Sc2HfInC (P4/mmm), [110] axis strained by +1.5%, remaining dimensions unchanged
functional: HSE06 hybrid DFT
calculated Eg: 0.0 eV

ordered TiTaSi0.25Ge0.75 (Amm2), +1.2% equibiaxial strain in (100)
functional: DFT (PBEsol)
calculated Eg: 0.0 eV

AgCuGa2S2Te2 (C2), on the lattice of AgCuIn2S2Te2
functional: HSE06 hybrid DFT
calculated Eg: 1.0 eV

AlBAs2 (R3m), -2% uniaxial strain along [1-100]
functional: CAM-B3LYP
remark: doubtful: the step to a band edge, which was taken from another method's bands, may not hold here
calculated Eg: 3.9 eV